AuGaTe (P21/c, no. 14) | r2SCAN+rVV10 | energy separation between the two highest valence bands: 0.85 eV
RbTl2SmBr6 (R3, no. 146) | r2SCAN+rVV10 | nearest-neighbour Sm–Br distance: 2.84 Å | nearest-neighbour Tl–Br distance: 3.25 Å | nearest-neighbour Rb–Br distance: 3.29 Å
YAu3Al7 (R-3c, no. 167) | r²SCAN (remark: metallic, and in good metals electrons carry most of the heat) | bulk/shear modulus ratio: 1.62 | longitudinal wave velocity: 5.30 km s⁻¹ | shear-wave speed cs: 3.09 km s⁻¹ | mean acoustic wave velocity: 3.42 km s⁻¹ | θD: 390 K | κph,min: 0.93 W/m·K
TiVAg (I4/mmm, no. 139) | r²SCAN | real relative permittivity (n² − k²) at 633 nm: -1.8 | ε2 at 633 nm: 23